| compound | method | shortest C–Rh bond length between adsorbate and surface [Å] | C–H bond distance in the adsorbate [Å] | d_C–C of the adsorbed species [Å] | C–O bond distance in the adsorbate [Å] | O–H bond distance in the adsorbate [Å] |
|---|---|---|---|---|---|---|
| CHCOH/Rh(211) adsorption system | rev-vdW-DF2 | 2.06 | 1.10 | 1.44 | 1.36 | 0.98 |